Sc3Ge (space group Pbcm) was studied in DFT (r2SCAN), where its D_calc equals 3.90 g/cm³, its energy of cohesion equals 4.53 eV atom⁻¹ and its density of states at the Fermi energy equals 0.552 per eV per atom.
HfAlBO5 (space group C2/m) was studied in DFT (r2SCAN), where its D_calc equals 6.37 g/cm³ and its energy of cohesion equals 7.01 eV atom⁻¹.
Within r²SCAN+U, WIn3O6 (space group R-3) is found to have a D_calc of 8.20 g/cm³ and a decomposition energy ΔE_d (compound minus competing phases) of 101 meV per atom.
Al2O3 (space group P21/c) was studied in DFT (r2SCAN), where its D_calc equals 3.51 g/cm³ and its energy of cohesion equals 6.39 eV atom⁻¹. Experimentally, Al2O3 (phase not stated) has a density of 3.98 g/cm³ (single crystal, whisker) and a cohesive energy of 6.386 eV per atom (heats of formation).